Simulation summary

Calculations on Ge7Sn in No. 156 with PBE yield a volume of 25 Å³/atom.
With mBJ, we obtain for InN4Sc3 in No. 221 (biaxial ε_∥ = -2.4%, (001) plane) an effective mass of electrons of 0.45 m_0.